Computed values

transition-state theory on r²SCAN+rVV10 (no better than guessing on published processes) predicts that the initial uptake of MoOCl4 after the inhibitor acetylacetone (enol) (100 Pa; a layer with a one-molecule gap in each cell wherever it stays) on bare TiN(100) versus amorphous SiO2 with 4.1 OH per nm² (precursor at 10 Pa) (remark: this method missed its lab check on sticking probabilities; first steps on ideal surfaces, not a film's selectivity; one patch of a glass that a learned potential made; the slab has a lower form; this approach missed its lab check on selectivity; uptake on TiN(100) may be too high) has a log10 of the uptake rate on TiN(100) over that on SiO2 (250 °C) of 1.2, a log10 of the uptake rate on TiN(100) over that on SiO2 (400 °C) of 1.8 and a log10 of the uptake rate on TiN(100) over that on SiO2 (550 °C) of 2.3.